DFT results

Al₂PAs (space group Ima2) / HSE06 / calculated energy gap: 1.9 eV
gamma-lithium arsenate, (001) plane strained biaxially by +0.75% / PBE0@PBE / calculated energy gap: 6.8 eV
VRh2Sn (space group I4/mmm) / LDA / calculated energy gap: 0.0 eV
Mg3ZnO4 (space group Cmmm), -3% biaxial strain in the (001) plane / PBEsol+D3(BJ) / calculated energy gap: 3.7 eV
ScCuNa₂F₆ (space group Fm3̄m) / r2SCANh / calculated energy gap: 1.3 eV
AlInO₃ (space group R3c) / HSE06@PBE / calculated energy gap: 4.0 eV
wurtzite CdS (space group P63mc), +1% uniaxial strain along [11-20] / r2SCAN / calculated energy gap: 1.7 eV; vs measured: unstrained CdS (hexagonal, P63mc): band gap 2.42 eV
Zn₂CdMgO₄ (space group Amm2), +2% strain along [100], no Poisson relaxation / PBE0@PBE / calculated energy gap: 3.0 eV
MoWS₄, 2D sheet / r2SCAN (remark: doubtful: the gap is so narrow that the bands may be crossed or inverted) / calculated energy gap: 0.1 eV
Sn₂AuSb₂ (space group Aea2), (001) plane strained biaxially by -1% / PBEsol / calculated energy gap: 0.0 eV
NiRuGe₂ (space group P2₁), (010) plane strained biaxially by +1% / PBE / calculated energy gap: 0.0 eV
wurtzite aluminum nitride, (0001) plane strained biaxially by +1.5%, remaining dimensions unchanged / LAK / calculated energy gap: 5.0 eV; vs measured: unstrained AlN (adamantine, P63mc): band gap 6.2 eV (300 K)
zinc silicon nitride (space group P3m1), (0001) plane strained biaxially by +0.75% / HSE06@PBE / calculated energy gap: 2.2 eV
barium hydride (space group Pnma), under uniaxial strain of +2.4% in the [100] direction / PBEsol / calculated energy gap: 2.6 eV
ZnHgS₂ (space group Cm), under uniaxial strain of -1.5% in the [010] direction / HSE06@PBE / calculated energy gap: 1.4 eV
Ti₂TaBa₃O₉ (space group P4/mmm), (001) plane strained biaxially by -1% / PBEsol / calculated energy gap: 0.0 eV